First-principles data

At the r2SCAN+rVV10 on rescaled PBEsol geometries level, cleavage along a (0001) plane decorated with H interstitials in cobalt in P6_3/mmc (H areal density 4.78 nm⁻², i.e. 1 per 4 in-plane primitive cells, uncharged cell, interlayer spacing 1.98 Å at the cut) shows a change in relaxed cleavage energy per hydrogen atom (energy of segregation from the crystal to the cleaved surface, negative means embrittlement) of -0.67 eV and a relative change in relaxed cleavage energy compared with the pristine crystal of -10.1 %.
At the r2SCAN+rVV10 on r2SCAN geometries level, cleavage through a sheet of interstitial H in the (111) plane of Cu in Fm-3m (18.09 H per nm² or 1 per primitive cell of the plane, neutral cell, cut between atomic planes 2.06 Å apart) shows a change in relaxed cleavage energy per hydrogen atom (energy of segregation from the crystal to the cleaved surface, negative means embrittlement) of -0.63 eV and a relative change in relaxed cleavage energy compared with the pristine crystal of -49.3 %.
At the r2SCAN+rVV10 on r2SCAN geometries level, cleavage through a sheet of interstitial H in the (111) plane of Al in Fm-3m (1.61 H per nm² or 1 per 9 primitive cells of the plane, neutral cell, cut between atomic planes 2.30 Å apart) shows a change in relaxed cleavage energy per hydrogen atom (energy of segregation from the crystal to the cleaved surface, negative means embrittlement) of -0.58 eV and a relative change in relaxed cleavage energy compared with the pristine crystal of -6.9 %.
At the PBEsol on rescaled r2SCAN geometries level, cleavage along a (0001) plane decorated with H interstitials in silicon carbide in P6_3mc (4H phase, planar H concentration 12.2 at./nm², i.e. 1 per primitive surface unit cell, electrically neutral cell, plane spacing d = 1.89 Å at the cut, Si termination facing C termination) (remark: not checked against measurements; may depend on the slab's thickness; the guests by themselves already part the crystal) shows a change in relaxed cleavage energy per hydrogen atom (energy of segregation from the crystal to the cleaved surface, negative means embrittlement) of -3.73 eV, a relative change in relaxed cleavage energy compared with the pristine crystal of -98.2 % and a relaxed cleavage energy (sum over both faces) of 0.135 J/m².
According to PBEsol on rescaled r2SCAN geometries, cleavage along a (100) plane decorated with H interstitials in molybdenum in Im-3m (20.14 H atoms/nm² (2 per primitive in-plane cell), charge-neutral supercell, cleaved between atomic layers 1.58 Å apart) (remark: may be of another magnetic state; may depend on the slab's thickness) has a change in relaxed cleavage energy per hydrogen atom (energy of segregation from the crystal to the cleaved surface, negative means embrittlement) of -0.87 eV and a relative change in relaxed cleavage energy compared with the pristine crystal of -40.1 %.
According to HSE06 on r2SCAN geometries, cleavage along a (110) plane decorated with H interstitials in gallium arsenide in F-43m (8.8 H/nm² (2 per primitive 2D cell) in the cleavage plane, charge-neutral cell, interlayer spacing of 2.00 Å at the cut, both faces terminated by Ga and As) (remark: not checked against measurements; the guests' form in the crystal is probably only metastable) has a change in relaxed cleavage energy per hydrogen atom (energy of segregation from the crystal to the cleaved surface, negative means embrittlement) of -0.67 eV, a relative change in relaxed cleavage energy compared with the pristine crystal of -70.3 % and a relaxed cleavage energy (sum over both faces) of 0.397 J/m².
According to PBEsol on rescaled r2SCAN geometries, cleavage along a (111) plane decorated with H interstitials in germanium in Fd-3m (7.16 H atoms/nm² (1 per primitive in-plane cell), charge-neutral supercell, cleaved between atomic layers 2.46 Å apart) (remark: not checked against measurements; the guests' form in the crystal is probably only metastable) has a change in relaxed cleavage energy per hydrogen atom (energy of segregation from the crystal to the cleaved surface, negative means embrittlement) of -1.78 eV, a relative change in relaxed cleavage energy compared with the pristine crystal of -84.3 % and a relaxed cleavage energy (sum over both faces) of 0.381 J/m².
At the PBEsol on rescaled r2SCAN geometries level, cleavage along a (10-10) plane decorated with H interstitials in silicon nitride in P6_3/m (β-Si3N4 type, H coverage of the cleavage plane 4.53 atoms/nm² (1 per primitive 1×1 cell), neutral supercell, cleavage between atomic layers 1.24 Å apart, Si termination on both faces) (remark: not checked against measurements; may be of another magnetic state; may depend on the slab's thickness) shows a change in relaxed cleavage energy per hydrogen atom (energy of segregation from the crystal to the cleaved surface, negative means embrittlement) of -4.04 eV, a relative change in relaxed cleavage energy compared with the pristine crystal of -63.3 % and a relaxed cleavage energy (sum over both faces) of 1.687 J/m².
According to r2SCAN+rVV10 on r2SCAN geometries, cleavage through a sheet of interstitial H in the (111) plane of C in Fd-3m (18.24 H per nm² or 1 per primitive cell of the plane, neutral cell, cut between atomic planes 1.54 Å apart) (remark: not checked against measurements; the guests by themselves already part the crystal) has a change in relaxed cleavage energy per hydrogen atom (energy of segregation from the crystal to the cleaved surface, negative means embrittlement) of -3.46 eV, a relative change in relaxed cleavage energy compared with the pristine crystal of -95.4 % and a relaxed cleavage energy (sum over both faces) of 0.493 J/m².
At the PBEsol on rescaled r2SCAN geometries level, cleavage through a sheet of interstitial H in the (111) plane of Pt in Fm-3m (3.72 H per nm² or 1 per 4 primitive cells of the plane, neutral cell, cut between atomic planes 2.27 Å apart) shows a change in relaxed cleavage energy per hydrogen atom (energy of segregation from the crystal to the cleaved surface, negative means embrittlement) of -1.08 eV and a relative change in relaxed cleavage energy compared with the pristine crystal of -17.4 %.
According to HSE06 on r2SCAN geometries, cleavage through a sheet of interstitial H in the (10-10) plane of AlN in P63mc (wurtzite structure, 6.47 H per nm² or 1 per primitive cell of the plane, neutral cell, cut between atomic planes 1.79 Å apart, with Al and N outermost on both sides) (remark: not checked against measurements; may depend on the slab's thickness) has a change in relaxed cleavage energy per hydrogen atom (energy of segregation from the crystal to the cleaved surface, negative means embrittlement) of -3.18 eV, a relative change in relaxed cleavage energy compared with the pristine crystal of -70.7 % and a relaxed cleavage energy (sum over both faces) of 1.369 J/m².